DFT results

formula  system  functional  remark  result
Ru(10-15) with adsorbed CH<sub>2</sub>C(C)C  -  optB88-vdW//rev-vdW-DF2  the same calculation in rev-vdW-DF2 missed its lab check  formation energy (against CH4(g) and H2(g)) 4.04 eV
CHOH on Br-precovered Mo(110) (5.3 Br/nm²)  1.12 nm² surface supercell  rev-vdW-DF2  this method missed its lab check on clean surfaces; the layer rearranges into a higher form than its reference, and a lower one may exist; an adsorbed state may be short-lived  formation energy (against CH4(g), H2O(g) and H2(g)) 1.53 eV; change in adsorption energy from the clean surface (positive if weaker) 0.56 eV
Ir* on Ir(111) in the presence of 3.9 preadsorbed C* per nm²  1.03 nm² surface supercell  optB88-vdW//rev-vdW-DF2  the same calculation in rev-vdW-DF2 missed its lab check on clean surfaces; the search may have missed a lower arrangement of the layer  formation energy (against Ir(s)) 1.63 eV; change in adsorption energy from the clean surface (positive if weaker) -0.10 eV
one added water molecule (whole or as two hydroxyls) in amorphous In-Ga oxide (In:Ga = 2:1)  at a site beside a void where it rests at charge 0 as two hydroxyls, with O bonded to Ga at 1.88 Å, Ga at 1.98 Å, and O bonded to In at 2.14 Å, In at 2.20 Å, Fermi level at the conduction band minimum, against water vapour  HSE06  a learned potential made the glass; not checked against measurements, and a related check on crystals missed; without dispersion; one site in one model  formation energy (charge 0) -1.32 eV
Rh(111) with adsorbed AlHCl  -  r2SCAN+rVV10//rev-vdW-DF2  the same calculation in rev-vdW-DF2 missed its lab check; a bond is so stretched that an adsorbate may be little more than its pieces; some starts fell apart, so it may be short-lived; the slab's lower magnetic state isn't used  formation energy (against Al(s) and HCl(g)) -3.68 eV
a-InGaZnO<sub>4</sub> with interstitial O  at a site where it rests at charge 0 as a peroxide ion, with O bonded to In at 2.12 Å, In at 2.16 Å, and O bonded to In at 2.11 Å, Fermi level at the conduction band minimum, against ½O2  r²SCAN  a learned potential made the glass; not checked against measurements, and a related check on crystals missed; one site in one model  formation energy (charge 0) 0.82 eV; formation energy (charge -2) -0.93 eV
O interstitial near the interfaces of a HfO<sub>2</sub>/SiO<sub>2</sub>/Si(001) gate stack  1.1 Å into the amorphous SiO2 from interface 1, the upper (001) face of Si against SiO2, bonded to 2 Si at charge 0, bonded to 2 Si at charge -2, Fermi level at the VBM of Si, against O2 molecules  HSE06  one site in one model; the defect moves or rebonds away from this site; not converged with the cell's size; not checked against measurements  formation energy (charge 0) -3.76 eV
an O vacancy near the interface of amorphous Al2O3 on amorphous SiO2  4.4 Å into the amorphous Al2O3 from interface 1, at a site bonded to 3 Al, Fermi level at the VBM of amorphous Al2O3, against O2 molecules  HISS  one site in one model; includes a wider rearrangement of the stack; not checked against measurements  formation energy (charge +1) 2.23 eV
CH3CH(CH)NCH adsorbed on Al/Co-terminated CoAl(110)  -  optB88-vdW//rev-vdW-DF2  the same calculation in rev-vdW-DF2 missed its lab check  formation energy (against CH4(g), NH3(g) and H2(g)) 3.70 eV
W(C6H6) adsorbed on W(110)  -  RPBE//rev-vdW-DF2  the same calculation in rev-vdW-DF2 missed its lab check  formation energy (against W(s), CH4(g) and H2(g)) 7.12 eV
CH2C(CH)CH2 adsorbed on Si-terminated tetragonal MoSi2(112)  -  rev-vdW-DF2  this method missed its lab check  formation energy (against CH4(g) and H2(g)) 3.36 eV
cyclo[CH2CH2CH2CH2CH] adsorbed on Cu(111)  -  optB88-vdW//rev-vdW-DF2  the same calculation in rev-vdW-DF2 missed its lab check  formation energy (against CH4(g) and H2(g)) 4.10 eV
self-trapped holes (a peroxide at charge +2) in amorphous Ga-Zn oxide (Ga:Zn = 1:1)  on atoms within a few Å of an O site at the top of the valence band, originally bonded to Zn at 1.90 Å, Zn at 1.91 Å, Zn at 1.93 Å, Fermi level at the conduction band minimum, against the perfect film  DD-PBE0  a learned potential made the glass; not checked against measurements, and a related check on crystals missed; a single hole may be bound too weakly; one site in one model  formation energy (charge +1) 3.07 eV
CHCHCHCHCH adsorbed on Si-terminated NiSi2(111)  -  optB88-vdW//rev-vdW-DF2  the same calculation in rev-vdW-DF2 missed its lab check  formation energy (against CH4(g) and H2(g)) 5.49 eV